Computed values

With GW (G₀W₀@PBE), we obtain for InBN2 (No. 31) a calculated E_gap of 1.95 eV.

Calculations on ThCr2Si2-type LaPd2As2 (+1% equibiaxial strain in (001)) with DFT-LDA yield a DOS within ~0.2 eV of E_F of 0.315 states/eV per atom, a strain energy of 1.542 meV per atom and a mean in-plane stress σ_∥ (positive = tensile) of 1.240 GPa.

With r2SCAN meta-GGA, we obtain for Ba3ZrTi2O9 (P4mm) (at 20 GPa) a V/N of 12.3 A^3/atom.

Calculations on Mn2PtNi (No. 47) (+1.5% equibiaxial strain in (001), other strain components zero) with DFT-LDA (remark: doubtful) yield a calculated E_gap of 0.00 eV.

With DFT (PBE), we obtain for zinc-blende AlP (F-43m) (+2.4% uniaxial strain along [110]) (remark: without LO-TO splitting) a highest optical phonon frequency at Γ of 427 cm^-1. Measurements on unstrained AlP (zincblende, F-43m) find a zone-centre TO phonon of 54.5 meV.

With PET-OMat-S (machine-learned potential), we obtain for Ga3PAsSb (No. 156) (in the unit cell of In3PAsSb) a C44 of 23.22 GPa, a VRH Poisson's ratio of -0.008, a speed of sound (longitudinal, polycrystalline) of 3.463 km/s, a transverse sound velocity v_t of the polycrystalline aggregate of 2.458 km/s and a Debye temperature derived from elastic moduli of 253.1 K.

With DFT (PBE), we obtain for ordered Cd0.5Mg0.5S0.5Se0.5 (No. 156) a harmonic mean of the directional hole effective masses of 0.380 m0.

Calculations on Cs2NiO2 (No. 139) with HSEsol yield a calculated E_gap of 3.87 eV.